r²SCAN gives a substitutional Ni impurity at the Mn site in Rh2MnS4 (I41/amd, no. 141) (site fraction 1/4) a computed gap between filled and empty levels of 0.000 eV. DD-RSH-CAM predicts that a substitutional As impurity at the Se site in CdMgSe2 (P-4m2, no. 115) (site fraction 1/16) has a computed gap between filled and empty levels of 1.469 eV, a net spin moment of the cell of 1 μB and a largest spin moment on one atom of 0.306 μB. optB86b-vdW gives a substitutional Au impurity at the Sb site (3-fold site) in Sb2AsS2 (C2/m, no. 12) (site fraction 1/12) a computed gap between filled and empty levels of 0.000 eV. optB88-vdW gives a substitutional F impurity at the O site in Bi2Sr5O2 (P4/mmm, no. 123) (site fraction 1/8) a computed gap between filled and empty levels of 0.000 eV. r2SCAN+rVV10 gives a substitutional Pb impurity at the Sn site (next to 4 Ge) in Sn2Ge9Si (Cm, no. 8) (site fraction 1/4) a computed gap between filled and empty levels of 0.000 eV. TM gives a neutral Sn-on-Si antisite (site 4 of 5) in Sn7Si5 (Pm) (24-atom cell) a computed gap between filled and empty levels of 0.097 eV. M08-HX predicts that Sb substituting for S (site 3 of 5) in Sn4PtS10 (P-3m1) (1 in 30) has a computed gap between filled and empty levels of 0.000 eV. GFN1-xTB (tight binding) gives a substitutional Si impurity at the Ge site (site 3 of 5) in SnGe11 (P31m, no. 157) (site fraction 1/66) a computed gap between filled and empty levels of 0.000 eV. r²SCAN predicts that a substitutional Si impurity at the O site in delafossite CuYO2 (R-3m, no. 166) (doped with 12.5% silicon) has a computed gap between filled and empty levels of 0.408 eV. HSE gives a substitutional Br impurity at the O site (site 1 of 2) in h-TiBaO3 (site fraction 1/18) a computed gap between filled and empty levels of 0.000 eV. HSE predicts that a substitutional Sr impurity at the Ba site in Ga4Ru4Ba3 (I-43m, no. 217) (doped with 8.33% strontium) has a computed gap between filled and empty levels of 0.000 eV. rVV10 gives a substitutional Se impurity at the S site (site 4 of 5) in Ge4Sb4S5Te5 (P1, no. 1) (site fraction 1/10) a computed gap between filled and empty levels of 0.000 eV. r2SCAN+rVV10 gives neutral F in an interstitial position in WZn2MnO6 (R3, no. 146) (supercell of 40 atoms) (remark: not the ground state) a computed gap between filled and empty levels of 0.468 eV. GGA-PBEsol gives a neutral P vacancy (site 1 of 3) in Ga8P7As (R3) (32-atom cell) a computed gap between filled and empty levels of 0.000 eV. HSE predicts that Sb substituting for Te (site 3 of 3) in SnGe2Te3 (P3m1) (16.7% Sb) has a computed gap between filled and empty levels of 0.000 eV. HSE06+D3(BJ) gives Bi2Sb2S3 (R-3m, no. 166) a computed gap between filled and empty levels of 0.000 eV. PBE0 gives a substitutional Pb impurity at the In site in ZnGaInO4 (R3m, no. 160) (site fraction 1/4) a computed gap between filled and empty levels of 0.000 eV. HSE06+D3(BJ) gives a substitutional Ta impurity at the Ge site in GeS2 (P42/nmc, no. 137) (site fraction 1/8) a computed gap between filled and empty levels of 0.000 eV. HSE gives a substitutional Fe impurity at the In site (site 6 of 7) in In7P5Sb2 (Cm, no. 8) (site fraction 1/21) (remark: doubtful: the moment doesn't fit the electron count, so bands are partly filled on this k-mesh) a computed gap between filled and empty levels of 0.000 eV, a net spin moment of the cell of 3.493 μB and a largest spin moment on one atom of 3.484 μB. DD-RSH-CAM predicts that a neutral Ga vacancy (site 2 of 2) in AlGa6InN8 (P-4m2, no. 115) (supercell of 32 atoms) has a computed gap between filled and empty levels of 1.413 eV, a net spin moment of the cell of 3 μB and a largest spin moment on one atom of 0.565 μB. HSE gives a substitutional Ge impurity at the Cd site in In2CdO4 (I41/amd, no. 141) (site fraction 1/4) a computed gap between filled and empty levels of 1.077 eV. N12 gives a neutral Sn vacancy in SnZr2SiTe2 (P-4m2, no. 115) (supercell of 24 atoms) a computed gap between filled and empty levels of 0.000 eV. rev-vdW-DF2 predicts that a substitutional Ge impurity at the Al site in AlGaCu2Te4 (I-4, no. 82) (site fraction 1/4) has a computed gap between filled and empty levels of 0.000 eV. r²SCAN predicts that a substitutional Hg impurity at the In site in GaIn6N7 (R-3, no. 148) (site fraction 1/12) has a computed gap between filled and empty levels of 0.000 eV.